DFT results

Bi1 Sb1 Te3 in #10, two-dimensional structure, 1 layer by vdW-DF-cx → VBM depth below vacuum 5.21 eV
I1 La1 O1 in #129, two-dimensional structure, 1 layer by LDA → VBM depth below vacuum 6.83 eV
monoclinic Ga₂O₃(001) surface, 16.8 Å film by rev-vdW-DF2 → VBM depth below vacuum 7.02 eV
Bi1 C2 Nb1 in #160, two-dimensional structure, 1 layer by PBE (remark: doubtful) → VBM depth below vacuum 5.88 eV
Hf1 S4 Sn1(110) surface in #74, 10.3 Å film by HSE06@PBE → VBM depth below vacuum 6.83 eV
GaAl4As5 in Cm, (010) surface, 6.0 Å film by HSE06@PBE → VBM depth below vacuum 5.74 eV
Sc3InAlN5 in Imm2, (010) surface, 6.7 Å film by vdW-DF → VBM depth below vacuum 3.93 eV
ordered In₀.₅Ga₀.₅Se₀.₃₇₅S₀.₁₂₅Te₀.₅, two-dimensional structure by LDA (remark: doubtful) → VBM depth below vacuum 5.57 eV